{"formula": "SrCa₂Ag₉", "sg": "R3̄m, rhombohedral", "xc": "DFT (r2SCAN)", "modulus of the calcium nuclear quadrupole coupling e²Qq/h [MHz]": 0.067, "highest-frequency Ca NQR line [MHz]": 0.014}
{"formula": "MgInSn₂Se₅", "sg": "Cmc2₁, orthorhombic", "xc": "r2SCAN+rVV10", "modulus of the indium nuclear quadrupole coupling e²Qq/h [MHz]": 134, "highest-frequency In NQR line [MHz]": 22.0}
{"formula": "Rb2UI2Cl4", "sg": "I4/mmm", "xc": "r2SCAN+U", "modulus of the iodine nuclear quadrupole coupling e²Qq/h [MHz]": 146, "highest-frequency I NQR line [MHz]": 43.9, "principal component of the electric field gradient at the chlorine site [×10²¹ V/m²]": 1.89, "EFG asymmetry parameter η at the Cl site": 0.87, "modulus of the chlorine nuclear quadrupole coupling e²Qq/h [MHz]": 3.72, "highest-frequency Cl NQR line [MHz]": 2.09}
{"formula": "SrNiN3", "sg": "C2/m", "xc": "DFT (r2SCAN)", "modulus of the nickel nuclear quadrupole coupling e²Qq/h [MHz]": 28.4, "highest-frequency Ni NQR line [MHz]": 14.5}